Simulation summary

compound	system	theory	remark	result
hydroxylated monoclinic HfO2(-111), with 2.3 terminal OH and 2.3 bridging OH per nm²	reaction Fe(CO)5 → Fe(CO)4* + CO (neutral ligand's displacement), 1.31 nm² cell	r²SCAN+rVV10	-	q_Bader of the reacting O atom at the TS -1.33 e; q_Bader of the reacting Fe atom at the TS 0.94 e; q_Bader of the reacting C atom at the TS 0.81 e
α-cristobalite SiO2(101) with a single-silanol density of 4.9 nm⁻²	reaction O-Si(SiCl3)Cl(OH)* + H2O → O-Si(SiCl3)(OH)2* + HCl (co-reactant's ligand exchange; following O-H* + Si2Cl6 → O-Si(SiCl3)Cl2* + HCl and then O-Si(SiCl3)Cl2* + H2O → O-Si(SiCl3)Cl(OH)* + HCl; the grafted Si is bonded to one O of the surface; SiCl3 = trichlorosilyl), 1.63 nm² surface cell	transition-state theory on rev-vdW-DF2//r²SCAN+rVV10	r2SCAN+rVV10 missed its lab check on barriers; a higher saddle may lie on the way; a lower path may exist	log10 of the pseudo-first-order rate constant (s⁻¹) for reaction of a free site with the gas at 1 Torr and 100 °C -4.7; log10 of the pseudo-first-order rate constant (s⁻¹) for reaction of a free site with the gas at 1 Torr and 200 °C -3.6; log10 of the pseudo-first-order rate constant (s⁻¹) for reaction of a free site with the gas at 1 Torr and 300 °C -2.8; log10 of the pseudo-first-order rate constant (s⁻¹) for reaction of a free site with the gas at 1 Torr and 400 °C -2.3; lg(k/s⁻¹) for passage over the barrier from the adsorbed state at 100 °C -2.9; lg(k/s⁻¹) for passage over the barrier from the adsorbed state at 200 °C 0.1